Computed values

According to HSE06 hybrid DFT, MgBeH4 (space group Pnma) has a theoretical least direct gap of 5.48 eV.